Computed values

- Ge3HfPRh6 (P-6m2, #187): r2SCAN meta-GGA mean Bader basin volume (Hf) 14.7 Å³, mean Bader basin volume (Rh) 15.8 Å³, mean Bader basin volume (Ge) 13.4 Å³, mean Bader basin volume (P) 11.7 Å³